DFT results

Compound & System & Method & Remark & Most stable defect charge state at the valence-band edge of 4H-SiC [e] & Stable charge q for a Fermi energy at the 4H-SiC conduction-band edge [e] \\
\hline
C dangling bond (backed by three Si, a C adatom over a second-layer C) with added Cl near the interface of SiO2 on the polar faces of 4H-SiC & 0.4 Å into the amorphous SiO₂ from interface 1, the Si face (0001) of 4H-SiC against SiO₂ & r2SCAN & one site in one model; shallow levels aren't counted; a lower structure may be missing; the passivant also bonds to other atoms; the defect moves or rebonds away from this site & 2 & 0.00 \\